First-principles data

compound	case	theory	remark	mode-averaged phonon scattering rate at 2 THz due solely to defect-induced mass disorder [ns⁻¹]	mode-averaged phonon scattering rate at 3 THz due solely to defect-induced mass disorder [ns⁻¹]	mode-averaged phonon scattering rate at 4 THz due solely to defect-induced mass disorder [ns⁻¹]	mode-averaged phonon scattering rate at 6 THz due solely to defect-induced mass disorder [ns⁻¹]	mode-averaged phonon scattering rate at 8 THz due solely to defect-induced mass disorder [ns⁻¹]	mode-averaged phonon scattering rate at 12 THz due solely to defect-induced mass disorder [ns⁻¹]
3C-SiC	point defect Te_C, 1E20 defects/cc, defect charge +2, free-carrier scattering off	PBEsol (partly with r2SCAN force constants) + T-matrix and Boltzmann transport	the same calculation in r2SCAN missed its lab check on dopants that give free carriers	1.8	17	170	190	73	88